We ran DFT (r2SCAN) on Nb₁₆C (space group #123) (ISPIN = 1) and found that its energy of formation is -0.04 eV/atom.

We ran hybrid DFT (HSE06) on ordered W₀.₂₅Mo₀.₇₅Se₂ (space group #187) and found that its calculated least direct gap is 1.69 eV and its calculated band gap with spin-orbit coupling is 1.27 eV.

When Cu2MgZrSe4 (space group I-42m) is calculated with r2SCAN+rVV10, the net moment is 0.00 μB/atom.

When a (101̄4)-oriented ScZrN₂ surface (space group #166) is calculated with DFT (r2SCAN), the adsorption energy of whole H2O in r2SCAN is -0.63 eV.